## Ga2Al2Ge4TeSe3(0001) slab (R3m), against: TiO2
band alignment (HSE06, as a correction to r2SCAN) results
remark: from the mean of two unlike faces
conduction-band discontinuity ΔEc with respect to rutile TiO2 (HSE06): 1.21 eV
hole barrier height from rutile TiO2 (HSE06): -3.44 eV
HSE06 minimum band offset relative to rutile TiO2: -3.44 eV